Computed values

| Crystal | Symmetry | Method | Result |
|---|---|---|---|
| V<sub>4</sub>AuC<sub>3</sub> | P6<sub>3</sub>/mmc, hexagonal | DFT (r2SCAN) | V–C nearest-neighbor distance 1.98 angstrom; V–Au nearest-neighbor distance 2.84 angstrom |
| C<sub>9</sub>H<sub>13</sub>N<sub>3</sub>O<sub>5</sub> | P2<sub>1</sub>, monoclinic | r2SCAN+rVV10 | n(C 2p) per atom summed over filled states 2.6; centre of gravity of the occupied C 2p states with respect to the top of the valence band -5.36 eV; n(H 1s) per atom summed over filled states 0.6; centre of gravity of the occupied H 1s states with respect to the top of the valence band -5.33 eV; n(O 2p) per atom summed over filled states 4.6; centre of gravity of the occupied O 2p states with respect to the top of the valence band -3.58 eV |